DFT results

When a sheet of NbS2 is calculated with revPBE (remark: doubtful: the average over energy may be far from the value at the Fermi level itself, and can even change the other way), the N(E) within ~0.4 eV of E_F is 0.667 states/eV per atom.

We ran r2SCAN meta-GGA on substitutional B on the O site (BO) (4-fold site) in tetragonal KNb4O5F in P4/mmm (dopant: B, 20%) and found that its N(E) within ~0.4 eV of E_F is 0.385 states/eV per atom.

We ran GGA-PBE on trigonal Ga5Al3N3Sb5 in P3m1 and found that its N(E) within ~0.4 eV of E_F is 0.205 states/eV per atom.

We ran r2SCAN+D3(BJ) on substitutional P on the S site (PS) (site 3 of 4) in hexagonal TaMo3S8 in P-6m2 (1-in-24 replacement) and found that its N(E) within ~0.4 eV of E_F is 0.269 states/eV per atom.

We ran MS2 on hexagonal WSiC2 in P63mc and found that its N(E) within ~0.4 eV of E_F is 0.437 states/eV per atom.

When substitutional W on the Ti site (WTi) (next to 1 C and 5 N) in tetragonal Ti5C2N3 in I4/mmm (dopant: W, 10%) is calculated with GGA-PBE, the N(E) within ~0.4 eV of E_F is 0.383 states/eV per atom.

When tetragonal ordered Mg0.5Zn0.5Se in P4/mmm is calculated with revPBE, the N(E) within ~0.4 eV of E_F is 0.082 states/eV per atom.

When monoclinic NbW2S4Se2 in Cm is calculated with r2SCAN meta-GGA, the N(E) within ~0.4 eV of E_F is 0.288 states/eV per atom.

When substitutional Ni on the Cu site (NiCu) in orthorhombic CuIrAl in Pmmm (1-in-8 replacement) is calculated with GGA-PBE, the N(E) within ~0.4 eV of E_F is 0.456 states/eV per atom.

We ran GGA-PBE on trigonal HfTiS2Se2 in P-3m1 (remark: doubtful) and found that its N(E) within ~0.4 eV of E_F is 0.242 states/eV per atom.

We ran GGA-PBE on cubic Si4GeC3 in P-43m (remark: doubtful) and found that its N(E) within ~0.4 eV of E_F is 0.109 states/eV per atom.

We ran r2SCAN meta-GGA on P substituting for N in TaN in P63/mmc (1 in 18) and found that its N(E) within ~0.4 eV of E_F is 0.159 states/eV per atom.

When a neutral Pd vacancy (VPd) in PdCoO2 delafossite (28-atom host supercell) is calculated with GGA-PBEsol (remark: doubtful), the N(E) within ~0.4 eV of E_F is 0.509 states/eV per atom.

When rock-salt indium(II) selenide is calculated with AM05, the N(E) within ~0.4 eV of E_F is 0.477 states/eV per atom.

When monoclinic ZrTi2N3 in P2/m is calculated with GGA-PBE, the N(E) within ~0.4 eV of E_F is 0.406 states/eV per atom.

We ran GGA-PBE on substitutional P on the Sn site (PSn) in trigonal ordered Sn0.125Ge0.625Si0.25 in P3m1 (1-in-4 replacement) and found that its N(E) within ~0.4 eV of E_F is 0.134 states/eV per atom.

We ran r2SCAN meta-GGA on substitutional As on the P site (AsP) (site 2 of 3) in monoclinic TaNbMo4P6 in Cm (1-in-12 replacement) and found that its N(E) within ~0.4 eV of E_F is 0.425 states/eV per atom.

We ran r2SCAN meta-GGA on trigonal Al2Cu in P-3m1 and found that its N(E) within ~0.4 eV of E_F is 0.250 states/eV per atom.

When face-centered cubic platinum is calculated with AM05 (remark: doubtful), the N(E) within ~0.4 eV of E_F is 1.564 states/eV per atom.

We ran DFT-LDA on trigonal HfMoSe4 in P-3m1 and found that its N(E) within ~0.4 eV of E_F is 0.203 states/eV per atom.

In the lab, Ni3Fe (Cu3Au type (L1_2), Pm-3m) shows an ordered moment of 2.97 μB (for Fe, 298 K, neutron diffraction and magnetization). When Ni3Fe in I4/mmm is calculated with GGA-PBE, the N(E) within ~0.4 eV of E_F is 1.006 states/eV per atom, the spin polarization ratio near the Fermi energy is -55.39 % and the highest spin moment of any atom is 2.816 μB.

We ran GGA-PBE on tetragonal Ca3Zn3B2N6 in I4mm and found that its N(E) within ~0.4 eV of E_F is 0.100 states/eV per atom.

We ran GGA-PBEsol on a neutral Nb-on-Ti antisite (NbTi) in cubic TiNbCo4 in F-43m (24-atom host supercell) and found that its N(E) within ~0.4 eV of E_F is 1.440 states/eV per atom, its spin polarization ratio near the Fermi energy is -9.01 % and its highest spin moment of any atom is 0.383 μB.

When η2-AlCu is calculated with GGA-PBE, the N(E) within ~0.4 eV of E_F is 0.194 states/eV per atom.